DFT results

DFT-r2SCAN gives MgPtF6 [R-3] a ratio of bulk modulus to shear modulus of 1.21, a longitudinal wave speed c_L of 3.69 km s⁻¹, a S-wave velocity V_S of 2.31 km s⁻¹, a Debye sound velocity v_D of 2.54 km s⁻¹, a θ_D of 329 K and a κ_min of 0.87 W/m·K. r²SCAN+U+rVV10 gives BiCrO4 [P2_1/c] a total magnetic moment per atom of 0.17 Bohr magnetons per atom.